DFT results

Q: What does PET-OMAD-S (machine-learned potential) give for a (100)-oriented surface of Hf5NbIn2 intermetallic in I4/mmm, no. 139 (slab thickness = 8.7 Å)?
A: The E_surf is 1.5 J/m2.

Q: What does HSE06 give for Al2GaAsSb2 in I-4m2, no. 119?
A: The volume per atom is 27 Å³ per atom.

Q: What does GGA-PBEsol give for In2Au2Sn in P-3m1?
A: The elastic stiffness c33 is 80.52 GPa, the elastic stiffness c44 is 10.88 GPa, the ν_VRH is 0.436, the polycrystalline P-wave velocity is 2.787 km/s, the transverse acoustic velocity v_T in polycrystalline form is 0.938 km/s and the Debye temperature Θ_D from the average sound velocity is 111.4 K.

Q: What does r²SCAN give for Ga4Al2P3As3 in Pm?
A: The length of lattice vector a is 6.816 angstrom, the unit-cell parameter b is 3.936 angstrom and the unit-cell parameter c is 9.631 angstrom.

Q: What does r²SCAN give for a (101)-oriented surface of Ag9Cu intermetallic in P4/mmm, no. 123 (slab thickness = 11.3 Å)?
A: The DOS within ~0.2 eV of E_F is 0.282 states/eV per atom.

Task: estimate the r²SCAN result for a thin film exposing the (010) face of Sn2Al2GaRhSc3 (~12 Å thick ({10-10} of the parent hexagonal lattice)).
Answer: DOS within ~0.2 eV of E_F 0.478 states/eV per atom

Q: What does r²SCAN give for an iron-on-nickel substitution (site 2 of 2) in nickel vanadium oxide Ni3V2O8 in Cmce, no. 64 (1 out of 6)?
A: The ΔE_sub is -0.3 eV.

Task: estimate the SG4 result for a (11-20)-oriented surface of AgCu2 intermetallic in P-3m1, no. 164 (slab thickness = 4.0 Å).
Answer: work function Φ 4.3 eV

Task: estimate the HSE06 result for the lanthanum gallium aluminum oxide LaGa3Al4O12 in Cm, no. 8.
Answer: formation enthalpy -2.6 eV/atom

Task: estimate the r²SCAN result for a neutral hafnium vacancy in scandium hafnium nitride ScHfN in P3m1, no. 156 (cell size N_atoms = 27).
Answer: DOS within ~0.4 eV of E_F 0.661 states/eV per atom

Q: What does SCAN give for Pt3Te2Se in R32, no. 155 (remark: doubtful: it includes the strain energy of another functional's geometry)?
A: The energy of mixing ΔE_mix (reference states: PtTe and PtSe, both in space group P63/mmc) is -1.586 meV/atom.

Task: estimate the PET-MAD-S 1.6 (machine-learned potential) result for the (010) surface of Hf3NbCN2 in Imm2 (11.3 Å film).
Answer: E_surf 1.8 J/m2

Task: estimate the HSE12 result for a (100)-oriented surface of hafnium nickel zinc nitride Hf2NiZnN in P4/nmm, no. 129 (slab thickness = 8.5 Å).
Answer: calculated band-gap energy 0.0 eV

Task: estimate the r²SCAN result for a (101)-oriented surface of manganese boride Mn3B2 in P4/mbm, no. 127 (slab thickness = 5.1 Å) (remark: doubtful).
Answer: work function Φ 4.2 eV

Task: estimate the GGA-PBEsol result for La2InGa in Fm-3m.
Answer: DOS within ~0.2 eV of E_F 0.656 states/eV per atom, Fermi velocity averaged over the Fermi surface 3.144 10⁵ m/s, G_H 24.55 GPa, Hill Young's modulus E_H 64.25 GPa, elastic stiffness c11 71.94 GPa and elastic stiffness c12 47.96 GPa

Task: estimate the PBEsol+SOC result for Nb substituting for Zr in ZrIr5P in P4/mmm (1 in 4).
Answer: DOS within ~0.4 eV of E_F 0.566 states/eV per atom